Computed values

r2SCAN+SOC predicts that Bi replacing Sb in YGa2Sb (yttrium gallium antimonide) in P4/mmm (site fraction 1/8) has a density of states within about 0.4 eV of the Fermi level of 0.342 states/eV per atom.

BEEF-vdW gives ordered In0.5Ga0.5As0.5Sb0.5 in P4mm a density of states within about 0.4 eV of the Fermi level of 0.398 states/eV per atom.

r2SCAN+SOC gives Mo5B2As in I4/mcm a density of states within about 0.4 eV of the Fermi level of 0.655 states/eV per atom.

r2SCAN gives the neutral Ti vacancy in VTiTaC3 (vanadium titanium tantalum carbide) in P3m1 (24-atom supercell) a density of states within about 0.4 eV of the Fermi level of 0.321 states/eV per atom.

rMS-RPBEl gives the neutral Ir vacancy (13-fold site) in Ir3Ge (iridium germanide) in I4/mcm (32-atom supercell) a density of states within about 0.4 eV of the Fermi level of 0.702 states/eV per atom.

HSE06 gives Sc5MoN6 (scandium molybdenum nitride) in C2/m a density of states within about 0.4 eV of the Fermi level of 0.319 states/eV per atom.

HISS gives the Y-Lu-Ru-Ni compound YLu5Ru4Ni2 in I4/mmm a density of states within about 0.4 eV of the Fermi level of 0.356 states/eV per atom and an energy of mixing from Y3Ru2Ni and Lu3Ru2Ni in the P4/mmm structure of 3.220 meV/atom.

r2SCAN predicts that Pb replacing Ti in gamma-titanium monoaluminide in P4/mmm (site fraction 1/16) has a density of states within about 0.4 eV of the Fermi level of 0.742 states/eV per atom.

HSE06 predicts that HfTiGe (hafnium titanium germanide) in P31m has a density of states within about 0.4 eV of the Fermi level of 0.416 states/eV per atom.

v2-sregTM gives a neutral Te vacancy (next to 1 Hf and 2 Nb) in a sheet of Hf2NbTe6 (27-atom cell) a density of states within about 0.4 eV of the Fermi level of 0.413 states/eV per atom.

r2SCAN predicts that the neutral N vacancy (site 2 of 5) in ZrTi3NbN5 (zirconium titanium niobium nitride) in R3m (40-atom supercell) has a density of states within about 0.4 eV of the Fermi level of 0.401 states/eV per atom.

AM05 predicts that zinc-blende iron mononitride in F-43m has a density of states within about 0.4 eV of the Fermi level of 0.716 states/eV per atom.